Formula	System	Functional	Remark	Single stable charge state over the full range of E$_F$ in the Si gap [e]
O_i close to the Si(001)–HfSiO$_4$ boundary	7.8 Å into the Si from interface 2, the lower (001) face of Si against HfSiO4, bonded to 2 Si at charge 0	HISS	one site in one model; shallow levels aren't counted	0.00
dangling bond on a Si atom bonded to three O, with F added, near the interface of SiO$_2$ on Si(110) in model no. 2	3.5 Å into the amorphous SiO2 from interface 1	HSE06	one site in one model; shallow levels aren't counted; a lower structure may be missing	0.00